Simulation summary

Formula	Space group	Theory	ΔEf [eV atom⁻¹]
Al₄ScY₃O₁₂	Pm, monoclinic	DFT-HSE06	-3.46